Computed values

DFT-HSE06 gives LaNi9In2(100) surface in P4/mbm (4.1 Å film) (remark: doubtful: it includes the strain energy of another functional's geometry) a surface energy of 1.46 J/m2.

mBEEF gives Ru2IrRhCo in C2/c a density of states within about 0.4 eV of the Fermi energy of 0.955 states/eV per atom, a spin polarisation near the Fermi level of -4.13 % and a highest spin moment of any atom of 1.626 μB.

DFT-HSE06 predicts that ordered In0.2Ga0.2Al0.6Sb in R3m has a theoretical electronic band gap of 0.80 eV.

DFT-r2SCAN gives a neutral N interstitial (N_i) in Ti3Si2 in P4/mbm (30-atom cell, Ti-rich) a formation enthalpy of -2.50 eV.

DFT-PBEsol predicts that Si substituting for P in GaBP2 in P-4m2 (1 in 16) has a substitution energy E_sub of 1.12 eV.

PET-MAD-S 1.6 (machine-learned potential) predicts that LaW8C9 in R3m (close pair) has an E(pair) − E(isolated defects) of -1.502 eV.

vdW-DF3-opt2 predicts that As replacing Hg (AsHg) in montroydite (mercury monoxide) (1 in 16) has a substitution energy E_sub of -0.30 eV.

DFT-r2SCAN gives a neutral Mo-on-Co antisite (MoCo) (site 1 of 6) in NbWMo2Co12 in Imm2 (32-atom cell) a density of states within about 0.4 eV of the Fermi energy of 0.690 states/eV per atom, a spin polarisation near the Fermi level of -12.76 %, a net spin magnetisation per cell of 12.86 μB and a highest spin moment of any atom of 1.021 μB.

r2SCAN+rVV10 predicts that a neutral Ru vacancy in RuCo3 in P-6m2 (36-atom cell) (remark: doubtful) has a net spin magnetisation per cell of 47.98 μB.

rev-vdW-DF2 gives a nanosheet of ordered GaSe0.5S0.5 in Imm2 (2 layers) an electron affinity χ of 4.21 eV.

DFT-HSE06 gives the (110) surface of HfTiMoNi in P4mm (4.5 Å film) (remark: doubtful) a density of states within about 0.2 eV of the Fermi energy of 0.700 states/eV per atom.

DFT (LDA) predicts that a thin film exposing the (001) face of MgZr (about 10 Å thick ({100} on the underlying cubic axes), with Zn for the outermost Mg) has a density of states within about 0.2 eV of the Fermi energy of 1.215 states/eV per atom.